Computed values

formula, symmetry, case, method, remark, result
boron nitride, "P3m1, No. 156", "Si at the B position (site 1 of 2), +1% (0001) epitaxial strain, dopant fraction 1/18", rev-vdW-DF2, -, net magnetic moment of the simulation cell (spin only) 1 Bohr magnetons; largest atomic spin magnetic moment 0.263 Bohr magnetons
Zr2SiGeO8, C2, "neutral Zr vacancy (site 2 of 2), 24-atom cell", r²SCAN, -, net magnetic moment of the simulation cell (spin only) 4.001 Bohr magnetons; largest atomic spin magnetic moment 0.645 Bohr magnetons
GeCr2SiSe6, -, "neutral Cr-site vacancy in a sheet, 30 atoms/cell", PBE, "doubtful: the moment doesn't fit the electron count, so bands are partly filled on this k-mesh", net magnetic moment of the simulation cell (spin only) 13 Bohr magnetons; largest atomic spin magnetic moment 2.820 Bohr magnetons
zinc germanium nitride, "R-3m, No. 166", "neutral Zn-site vacancy, 28 atoms/cell", PBEsol+D3, "doubtful: the moment doesn't fit the electron count, so bands are partly filled on this k-mesh", net magnetic moment of the simulation cell (spin only) 0.500 Bohr magnetons; largest atomic spin magnetic moment 0.015 Bohr magnetons
rock-salt cesium chloride, -, "neutral Cl-site vacancy, 32 atoms/cell", PBE, doubtful, net magnetic moment of the simulation cell (spin only) 0.990 Bohr magnetons
wurtzite magnesium telluride, -, "neutral Mg-site vacancy, 36 atoms/cell", r²SCAN, -, net magnetic moment of the simulation cell (spin only) 2 Bohr magnetons; largest atomic spin magnetic moment 0.230 Bohr magnetons
W2Mo2S3Se5, "P3m1, No. 156", "Fe at the Mo position (site 1 of 2), substitution level 1/6", LDA, -, net magnetic moment of the simulation cell (spin only) 2 Bohr magnetons; largest atomic spin magnetic moment 1.334 Bohr magnetons
PtI2, P-1, "Au substituting for Pt, 1 in 12", PBEsol, doubtful, net magnetic moment of the simulation cell (spin only) 0.316 Bohr magnetons; largest atomic spin magnetic moment 0.057 Bohr magnetons